Simulation summary

Compound  Symmetry  Case  Theory  Remark  Result
AlN  -  missing nitrogen atom, in the growth that favours it most  r2SCAN with HSE06 band edges  -  formation energy with Fermi level at valence band top (charge +3) -2.91 eV; formation energy with Fermi level at valence band top (charge +2) -2.06 eV; formation energy with Fermi level at valence band top (charge +1) -1.01 eV; formation energy with Fermi level at valence band top (charge 0) 3.26 eV; formation energy with Fermi level at valence band top (charge -1) 8.22 eV; formation energy with Fermi level at valence band top (charge -2) 13.65 eV
CaZn2N2(10-11) slab  No. 164  top layer Zn, then N  r2SCAN  -  calculated gap at face 1.13 eV
SrWON2  No. 1  missing nitrogen atom, site 1a at 0.26 0.71 0.74  HSE06  further charges may be stable  transition level above valence band (+3/+1) 1.04 eV; transition level below conduction band (+3/+1) 0.37 eV; transition level above valence band (+1/0) 1.41 eV; transition level below conduction band (+1/0) 0.00 eV
Pd3P2S8  No. 164  vanadium atom occupying a palladium lattice site  r2SCAN+rVV10 with HSE06 band edges  -  emission width at 300 K (hole capture at charge 0) 0.29 eV
AgZnAl2(0001) slab  No. 166  top layer Al, then Ag  r2SCAN  -  work function 4.30 eV
3R-CuInO2  -  neodymium atom occupying an indium lattice site, in the growth that favours it most  r2SCAN with HSE06 band edges  -  formation energy with Fermi level at valence band top (charge 0) 0.79 eV
m-HfO2  -  complex of a nitrogen atom occupying an oxygen lattice site and lithium at an interstitial site  r2SCAN  N_O–Li_i(+6) may not be converged; N_O(+5) may not be converged  binding energy (positive if they attract) (N_O(+5) + Li_i(+1) → N_O–Li_i(+6)) -0.31 eV
Mg(H2SO4)2(HSO4)2(010) slab  No. 14  top layer 2 H (out of H2O), then O (out of H2O) and O, from the bulk band edges  r2SCAN+rVV10  -  ionization potential 8.41 eV
Ba4Hf3O10  I4/mmm  Ba on Hf's site, site 4e at 0 0 0.14  HSE06  -  transition level above valence band (0/-2) 1.88 eV; transition level below conduction band (0/-2) 3.31 eV
NaSc(HPO4)2(010) slab  No. 9  top layer HO, then 2 O, O, H, half a layer of P, PO, O and HO  r2SCAN  -  filled surface states above valence top 0.84 eV; tensile surface stress averaged over directions 0.7 N/m
elpasolite Cs2KTbCl6(100) slab  -  top layer half a layer of Cs, then Cl, from the bulk band edges  HSE06  4f levels left out  electron affinity 0.47 eV
Zn2Sn2AsP3  C2  Li on Zn's site, in the growth that favours it most  r2SCAN with HSE06 band edges  -  formation energy with Fermi level at valence band top (charge 0) 1.12 eV; formation energy with Fermi level at valence band top (charge -1) 1.14 eV
ZrMo2O8  C2/m  F on O's site, site 4i at 0.39 0 0.63  r2SCAN+rVV10 with HSE06 band edges  further charges may be stable  zero phonon line (hole capture at charge 0) 3.01 eV; relaxation energy (hole capture at charge 0) 1.02 eV; mean phonon energy (hole capture at charge 0) 83 meV; lower bound on the Huang Rhys factor (hole capture at charge 0) 12.3; classical barrier to nonradiative capture (hole capture at charge 0) 0.97 eV; emission peak if radiative (hole capture at charge 0) 1.99 eV
CuAuF5(01-1) slab  No. 2  top layer F, then F and CuAuF  r2SCAN  -  calculated gap at face 0.49 eV
orthorhombic NiGe  No. 62  isolated Si solute atom  r2SCAN  it replaces Ge  heat of solution at saturation 0.18 eV; change of volume -2.7 Å³ per solute atom
CuAu-type InGaAs2  -  carbon atom occupying an arsenic lattice site, in the growth that favours it most  r2SCAN+rVV10 with HSE06 band edges  -  formation energy with Fermi level at valence band top (charge 0) 2.48 eV; formation energy with Fermi level at valence band top (charge -1) 2.50 eV